We ran r2SCAN meta-GGA on Ag(NH3)I [P2_1/m] and found that its Eg (r2SCAN, no SOC) is 2.49 eV. We ran r2SCAN meta-GGA on BSeF [Pm] and found that its Eg (r2SCAN, no SOC) is 3.74 eV. We ran r2SCAN meta-GGA on SrHBr3 [Pna21] and found that its Eg (r2SCAN, no SOC) is 5.03 eV. We ran r2SCAN meta-GGA on C16H12BF4FeNO2 [P-1] and found that its Eg (r2SCAN, no SOC) is 2.78 eV. When C6H5N3OS [P21] is calculated with r2SCAN meta-GGA, the Eg (r2SCAN, no SOC) is 2.81 eV. We ran r2SCAN meta-GGA on AgAl2O2(PO4) [C2/c] and found that its Eg (r2SCAN, no SOC) is 3.29 eV. We ran r2SCAN meta-GGA on Zn(NH3)CO3 [Pna2_1] and found that its Eg (r2SCAN, no SOC) is 4.42 eV. When C6H6N2O4 [Pc] is calculated with r2SCAN meta-GGA, the Eg (r2SCAN, no SOC) is 3.86 eV. We ran r2SCAN meta-GGA on NaLa2BiO6 [P2_1/c] and found that its Eg (r2SCAN, no SOC) is 2.92 eV. When Ba3ZnGe2O8 [P-3m1] is calculated with r2SCAN meta-GGA, the Eg (r2SCAN, no SOC) is 4.08 eV. We ran r2SCAN meta-GGA on Mg2PoSe [I-42d] and found that its Eg (r2SCAN, no SOC) is 2.19 eV. We ran r2SCAN meta-GGA on C17H10ClF4N3 [P-1] and found that its Eg (r2SCAN, no SOC) is 3.02 eV. We ran r2SCAN meta-GGA on tellurium dioxide (TeO2) [Pmc2_1] and found that its Eg (r2SCAN, no SOC) is 3.52 eV. When TeO2 (α, P41212) is measured, the optical gap is 3.75 eV. We ran r2SCAN meta-GGA on CsRb4CuP2 [P6_3/mmc] and found that its Eg (r2SCAN, no SOC) is 0.47 eV. We ran r2SCAN meta-GGA on NiPd3S4 [P4_2/m] and found that its Eg (r2SCAN, no SOC) is 0.26 eV. We ran r2SCAN meta-GGA on CaAu2F12 [P-4m2] and found that its Eg (r2SCAN, no SOC) is 2.18 eV. We ran r2SCAN meta-GGA on weberite calcium pyroantimonate and found that its Eg (r2SCAN, no SOC) is 2.74 eV. Experimentally, it has a band gap of 3.6 eV (powder). We ran r2SCAN meta-GGA on SrCd(SeO3)2 [P2_1/c] and found that its Eg (r2SCAN, no SOC) is 4.74 eV. We ran r2SCAN meta-GGA on C15H10N2O [P-1] and found that its Eg (r2SCAN, no SOC) is 3.10 eV. We ran r2SCAN meta-GGA on Cs3RbCl4 [Cmmm] and found that its Eg (r2SCAN, no SOC) is 5.50 eV. We ran r2SCAN meta-GGA on Cu2CdSnSeS3 [Cm] and found that its Eg (r2SCAN, no SOC) is 0.23 eV. We ran r2SCAN meta-GGA on CsTlPb2Cl6 [Amm2] and found that its Eg (r2SCAN, no SOC) is 2.85 eV. When Cs8Ga5H15 [Fd-3] is calculated with r2SCAN meta-GGA, the Eg (r2SCAN, no SOC) is 3.03 eV. We ran r2SCAN meta-GGA on C2H6Cd [P2_1/c] and found that its Eg (r2SCAN, no SOC) is 4.07 eV.